Computed values

crystal, case, functional, remark, binding energy Eb of the hafnium 4f7/2 level with respect to the vacuum level of the surface without adsorbates (calibrated to one measured line) [eV]
OH-terminated amorphous HfO2 (6.7 OH nm⁻²), "surface Hf atom (bonded to 6 O, and to N of the adsorbate; 3.2 Å below the adsorbate-free surface's top heavy atom) beside intact adsorbed HNEt2, adsorbate coverage of 0.84 per nm²", r²SCAN ΔSCF on r²SCAN+rVV10 geometries, "its lab check passed, but had no case like this; one small patch, and a learned potential made the glass; its calibration, in a metal, may not carry over; less sure for a transition metal in a compound", 20.74